Simulation summary

With DFT-HSE06, we obtain for a neutral Pt vacancy (8-fold site) in Ca2ZrPt3Ge4 in P-4m2 (30-atom cell, from the pure elements) (remark: doubtful: it includes the strain energy of another functional's geometry) a defect formation energy of 3.04 eV. With vdW-DF2, we obtain for a neutral H interstitial in MgCdZn4S6 in P3m1 (36-atom cell, from the pure elements) (remark: doubtful: it includes the strain energy of another functional's geometry) a defect formation energy of 2.47 eV. Calculations on a neutral vacancy on the Ni sublattice (V_Ni) (site 3 of 3) in hexagonal WNi₇ in P-6m2 (W-rich case, periodic cell with 24 atoms) with DFT-PBEsol yield a defect formation energy of 1.91 eV. With MACE-MPA-0 (machine-learned potential), we obtain for a neutral Ge-on-Ni antisite in Ni3Ge in P63/mmc (24-atom cell, Ni-rich) a defect formation energy of 1.46 eV. With DFT-r2SCAN, we obtain for a neutral Co-on-B antisite (Co_B) in orthorhombic Fe₇CoB₄ in Amm2 (pure-element reservoirs, 36-atom supercell) a defect formation energy of 2.04 eV. With DFT-PBEsol, we obtain for a neutral vacancy on the Ru sublattice (V_Ru) (next to 8 Ru and 4 Ta) in tetragonal Ta₂Ru₅Co in P4/mmm (pure-element reservoirs, 32-atom supercell) a defect formation energy of 2.63 eV. With PET-OMat-S (machine-learned potential), we obtain for a neutral vacancy on the La sublattice (V_La) in tetragonal La₂Pt₄AlGe₃ in P-4m2 (pure-element reservoirs, 30-atom supercell) a defect formation energy of 3.97 eV. Calculations on a neutral vacancy on the Ga sublattice (V_Ga) in tetragonal ZrIn₂Ga in I4/mmm (pure-element reservoirs, 36-atom supercell) with MACE-MPA-0 (machine-learned potential) yield a defect formation energy of 1.58 eV. With r2SCAN+SOC, we obtain for a neutral vacancy on the Ga sublattice (V_Ga) in tetragonal BaGaAl in P4/nmm (pure-element reservoirs, 24-atom supercell) (remark: doubtful) a defect formation energy of 2.29 eV. With DFT-r2SCAN, we obtain for a neutral Np vacancy in NpAl2 in Fd-3m (24-atom cell, Np-rich) (remark: doubtful: it includes the strain energy of another functional's geometry) a defect formation energy of 1.16 eV. Calculations on a neutral Pt vacancy (site 2 of 4) in Pt9Pd2Au in P4/mmm (24-atom cell, from the pure elements) with DFT-PBEsol (remark: doubtful) yield a defect formation energy of 1.07 eV. With r2SCAN+SOC, we obtain for a neutral As-on-Nb antisite (As_Nb) (site 1 of 6) in monoclinic TaNb₃AsP₃ in Cm (pure-element reservoirs, 32-atom supercell) a defect formation energy of 4.85 eV. With DFT-HSE06, we obtain for a neutral vacancy on the Nb sublattice (V_Nb) in monoclinic PdNb₂S₆ in C2/m (pure-element reservoirs, 27-atom supercell) (remark: doubtful: it includes the strain energy of another functional's geometry) a defect formation energy of 7.12 eV. With optB88-vdW, we obtain for a neutral native Sn interstitial (Snᵢ) in rhombohedral SrMg₂Ag₂Sn₂ in R-3m (pure-element reservoirs, 28-atom supercell) (remark: doubtful: it includes the strain energy of another functional's geometry) a defect formation energy of 1.65 eV. With PET-MAD-S 1.6 (machine-learned potential), we obtain for a neutral vacancy on the Mg sublattice (V_Mg) (site 1 of 3) in tetragonal Mg₆CuGaO₈ in P4/mmm (pure-element reservoirs, 32-atom supercell) a defect formation energy of 4.10 eV. Calculations on a neutral native N interstitial (Nᵢ) in monoclinic CrWN₂ in Cm (pure-element reservoirs, 32-atom supercell) with DFT-r2SCAN (remark: doubtful: it includes the strain energy of another functional's geometry) yield a defect formation energy of 4.49 eV. With DFT-PBEsol, we obtain for a neutral Rh-on-Sn antisite (Rh_Sn) in tetragonal Sc₅Rh₄Sn in P4/mmm (pure-element reservoirs, 40-atom supercell) (remark: doubtful) a defect formation energy of -0.05 eV. With DFT-r2SCAN, we obtain for a neutral Sb-on-In antisite (Sb_In) in tetragonal MnAu₇In₂Sb₂ in I4/mmm (pure-element reservoirs, 24-atom supercell) (remark: not the ground state) a defect formation energy of 0.37 eV. Calculations on a neutral vacancy on the Se sublattice (V_Se) (site 5 of 5) in triclinic Mo₄SSe₅Te₂ in P1 (pure-element reservoirs, 24-atom supercell) with PET-OMat-S (machine-learned potential) (remark: doubtful: it includes the strain energy of another functional's geometry) yield a defect formation energy of 2.97 eV. Calculations on a neutral I-on-Te antisite (I_Te) in tetragonal Cs₂TeCl₄I₂ in I4/mmm (pure-element reservoirs, 36-atom supercell) with DFT-PBEsol yield a defect formation energy of 2.42 eV. Calculations on a neutral C-on-N antisite (C_N) in hexagonal CoCN₂ in P6₃/mmc (pure-element reservoirs, 32-atom supercell) with DFT-r2SCAN (remark: doubtful) yield a defect formation energy of 1.00 eV. With OFR2, we obtain for neutral interstitial B (Bᵢ) in monoclinic Hf₅Te₈ in C2/m (Hf-rich case, periodic cell with 26 atoms) (remark: doubtful: it includes the strain energy of another functional's geometry) a defect formation energy of 2.01 eV. Calculations on a neutral Rh-on-Bi antisite (Rh_Bi) in rhombohedral RhBiS₂ in R-3m (pure-element reservoirs, 28-atom supercell) with SevenNet-l3i5 (machine-learned potential) yield a defect formation energy of 0.37 eV. With DFT-PBEsol, we obtain for a neutral vacancy on the Ge sublattice (V_Ge) in monoclinic La₆SiGe₂Se₃ in C2/m (pure-element reservoirs, 36-atom supercell) a defect formation energy of 1.80 eV. With DFT-PBEsol, we obtain for a neutral vacancy on the S sublattice (V_S) (next to 1 Sn and 2 Th) in monoclinic Rb₂ThSnS₄ in P2/m (pure-element reservoirs, 32-atom supercell) a defect formation energy of 4.33 eV. With DFT-r2SCAN, we obtain for a neutral Y vacancy (next to 3 Ge and 3 Se) in Y6Ge2Se3S in P-1 (36-atom cell, from the pure elements) (remark: doubtful) a defect formation energy of 3.76 eV. With vdW-DF3-opt1, we obtain for a neutral vacancy on the Sb sublattice (V_Sb) (site 2 of 2) in tetragonal Sr₈BiSb₅ in I-4 (pure-element reservoirs, 28-atom supercell) (remark: doubtful: it includes the strain energy of another functional's geometry) a defect formation energy of 0.94 eV. Calculations on a neutral As-on-P antisite in In6PAs5 in R3 (48-atom cell, from the pure elements) with PET-OMat-S (machine-learned potential) yield a defect formation energy of -0.03 eV. Calculations on a neutral vacancy on the Te sublattice (V_Te) in monoclinic Pt₃S₄Te₂ in C2/m (pure-element reservoirs, 27-atom supercell) with SCAN+rVV10 (remark: doubtful: it includes the strain energy of another functional's geometry) yield a defect formation energy of 2.23 eV. Calculations on a neutral vacancy on the Ba sublattice (V_Ba) in tetragonal Ba₂GaBi₅ in I4mm (pure-element reservoirs, 32-atom supercell) with DFT-HSE06 (remark: doubtful: it includes the strain energy of another functional's geometry) yield a defect formation energy of 2.49 eV. Calculations on a neutral vacancy on the Zn sublattice (V_Zn) (site 6 of 7) in trigonal HgZn₇S₆Se₂ in P3m1 (pure-element reservoirs, 48-atom supercell) with DFT-PBEsol yield a defect formation energy of 3.37 eV. Calculations on a neutral Pd-on-In antisite in Ba2Pd3In in R-3m (24-atom cell, from the pure elements) with r2SCAN+SOC yield a defect formation energy of -0.42 eV.